First-principles data

Formula & Symmetry & measured & Functional & Remark & Result \\
\hline
RbErS2 & R-3m, #166 & - & r2SCAN & 4f moments left out & magnetization M 0.0 μB/atom \\
Pb3Bi24ThTe12Se12S4 & Cm, #8 & - & r2SCAN+rVV10 & - & density 7.90 g/cm³; energy relative to the most stable decomposition products 49 meV/atom \\
Cu2ZnSnSe2S2 & Fmm2, #42 & - & r2SCAN & - & magnetization M 0.0 μB/atom \\
Bi4PtTe3 & R-3m, #166 & - & r2SCAN+D4 & - & formation energy per atom -0.2 eV atom⁻¹ \\
BaCu2O4 & Cmmm & - & r2SCAN+U & - & incompressibility 69 GPa \\
Ca8AuTa15O48 (100) surface & P1, #1 & - & r2SCAN & may be polar & specific surface energy 1.2 J m-2 \\
Mn3Ga2Al (131) surface & Cmmm, #65 & - & r2SCAN & - & work function φ 4.6 eV \\
Cd2(OH)F3·H2O & P1, #1 & - & r2SCAN+rVV10 & - & magnetization M 0.0 μB/atom \\
K2PdC2 & P-3m1, #164 & - & r2SCAN & - & magnetization M 0.0 μB/atom \\
NaSr4SnSe2S2 & P2/c, #13 & - & r2SCAN & - & incompressibility 41 GPa \\
CaCdHf2O6 & Pmc21 & - & r2SCAN & - & magnetization M 0.0 μB/atom \\
Nb2S & Fmm2, #42 & - & r2SCAN+D4 & - & incompressibility 184 GPa \\
SrLa2Al2TiO9 & P63/mmc & - & r2SCAN & - & magnetization M 0.0 μB/atom \\
Au2SiSe3 & Cc & - & PBEsol & - & magnetization M 0.0 μB/atom \\
Li2HgGeSe4 & Pna21, #33 & Li2HgGeSe4 (orthorhombic, Pmn21): band gap 2.27 eV & HSE06 & - & computed Eg 2.3 eV \\
TiCuAg2 & P4/nmm & - & r2SCAN & - & modulus of elasticity in shear 39 GPa; modulus of elasticity 105 GPa \\
BaSr3Ti2Ge2O12 (101) surface & P4/mmm, #123 & - & r2SCAN & - & VBM depth below vacuum 5.3 eV \\
Mn2Pt2SbSe & P-4m2 & - & r2SCAN & - & computed Eg 0.0 eV \\
Cu3AuH & Pm-3m & - & r2SCAN & - & computed Eg 0.0 eV \\
Y6Co2Zn & Immm & - & r2SCAN & - & cell volume per atom 25 Å³/atom \\
Sc2Rh3Bi2 & P4/mmm, #123 & - & r2SCAN & - & formation energy per atom -0.6 eV atom⁻¹ \\
Li3Cd28VSe32 & P-42m, #111 & - & r2SCAN & - & cell volume per atom 28 Å³/atom \\
Na2Cu17 & P4/nmm, #129 & - & r2SCAN+rVV10 & - & magnetization M 0.0 μB/atom \\
La2BiO2 & P21/c, #14 & - & r2SCAN & - & formation energy per atom -2.9 eV atom⁻¹ \\